Calculated properties

Q: What does HSE06 + SOC give for In0.125Al0.875N/Al0.5625Ga0.4375N on AlN(0001) (remark: this method failed a lab check: barrier for holes)?
A: The valence-band edge of In0.125Al0.875N above that of Al0.5625Ga0.4375N is -0.032 eV.

Task: estimate the HSE06 result for Sb_As at the TiN(001)/In0.5Ga0.5As(001) interface (incorporated dose: 1.44x10^14 at/cm2) (remark: the Fermi level reaches a band edge; an idealized interface; the same calculation in r2SCAN failed its lab check on Si and Ge).
Answer: electron SBH -0.21 eV and Schottky barrier height to p-type material, φBp 0.84 eV

Task: estimate the r²SCAN with hybrid band edges result for a film of a-Be0.8Ti0.2O1.03N0.11 on GaN (remark: a learned potential made the glass).
Answer: valence band offset (barrier for holes) 1.125 eV

Task: estimate the r²SCAN+rVV10 result for Pd(001) bonded to baddeleyite-structured ZrO2(−111) (remark: this method failed a lab check: a work of adhesion's change between two substrates).
Answer: work of interfacial separation per unit area 1.34 J/m2, work of adhesion (capped at twice the metal surface energy) 1.34 J/m2 and wetting angle 111 deg

Q: What does r²SCAN+rVV10 give for a film of cubic SiGe(110) on rhombohedral CaCN2(11-20)?
A: The interface separation energy is 1.01 J/m2, the shortest distance across the interface is 1.82 Å and the interfacial dipole energy is 2.34 eV.

Q: What does r²SCAN with HSE06 band edges give for the a-HfSiO4/Ca3Co interface (remark: a learned potential made the glass; doubtful)?
A: The ΦBp is 5.258 eV.

Q: What does r²SCAN+rVV10 with HSE06 band edges give for F-43m ZnTe(110) on I-43m Li3NbO4(110)?
A: The valence-band edge of ZnTe above that of Li3NbO4 is 2.98 eV and the conduction-band edge of ZnTe above that of Li3NbO4 is -0.46 eV.

Q: What does HSE06 give for interfacial Ge occupying the Si site in the C54-TiSi2(311)/Si(111) contact (incorporated dose: 1.3x10^14 at/cm2) (remark: an idealized interface; the same calculation in r2SCAN failed its lab check)?
A: The electron SBH is 0.41 eV and the Schottky barrier height to p-type material, φBp is 0.74 eV.